- V_O with 2 added H near the a-HfO2/a-SiO2 interface, 2.7 Å from interface 1 on the amorphous HfO2 side: HSE06 hybrid DFT (remark: one site in one model; includes a wider rearrangement of the stack; a lower structure may be missing; not checked against measurements) binding energy (positive if bound) relative to 2 separate atoms of interstitial H 3.8 Å into the amorphous HfO2 (Fermi level at mid-gap of amorphous HfO2) -1.30 eV